DFT results

[GGA-PBEsol] rhombohedral CdInAlO4 in R3m: calculated smallest direct gap = 1.005 eV